Computed values

With r2SCAN molecular dynamics, we obtain for the recoil ejection of HfCl from the surface of Cl-covered monoclinic HfO2(-111) with 2.3 terminal (on-top) and 6.9 bridging Cl per nm² (kick along the outward normal to the group HfCl as a whole, which has 5 Hf-O and 1 Hf-Cl bonds to the surface and whose Hf lies 2.30 Å below the highest atom, 1.31 nm² cell at 0 K, one trajectory after a recoil of 22.82 eV, the departing fragment being the kicked atoms with any ligands that hung on them, less any that have broken away) a kinetic energy of the departing fragment along the surface normal at t = 13.02 fs of 21.29 eV, a kinetic energy of the departing fragment along the surface normal at t = 23.43 fs of 19.01 eV, a kinetic energy of the departing fragment along the surface normal at t = 36.77 fs of 15.82 eV, a kinetic energy of the departing fragment along the surface normal at t = 51.66 fs of 12.15 eV, a kinetic energy of the departing fragment along the surface normal at t = 67.17 fs of 8.73 eV and a kinetic energy of the departing fragment along the surface normal at t = 85.72 fs of 5.72 eV.

Calculations on the recoil ejection of Zn from the surface of initially bare wurtzite ZnO(10-10), then modified (O replaced by 2 F: 0.7 per nm²) (kick along the outward normal to the Zn atom, which has 2 Zn-O and 2 Zn-F bonds to the surface and lies 1.36 Å below the highest atom, 1.34 nm² cell at 0 K, one trajectory after a recoil of 9.324 eV, the departing fragment being the kicked atoms with any ligands that hung on them, less any that have broken away) with r2SCAN molecular dynamics yield a kinetic energy of the departing fragment along the surface normal at t = 117.8 fs of 1.71 eV and a kinetic energy of the departing fragment along the surface normal at t = 144.04 fs of 0.82 eV.